Al$_{3}$Ga$_{3}$As$_{2}$Sb$_{4}$ (space group Cm, monoclinic), (100)-plane biaxial strain: -1.6%
functional: r2SCAN
cell length a: 22.13 angstrom
b-axis lattice constant: 4.160 angstrom
lattice parameter c: 6.856 angstrom
theoretical density: 4.877 g/cc
⟨d$_{NN}$⟩: 2.513 angstrom
shortest Sb–neighbor distance in the first coordination shell: 2.611 angstrom